First-principles data

rVV10 predicts that monoclinic C6H5NTe3 in P21/m, monoclinic (at 1 gigapascals) has a volume of 14 Å³/atom. WC gives tetragonal NaLaSi2O6 in P4/mmm, tetragonal a theoretical smallest direct gap of 3.993 eV.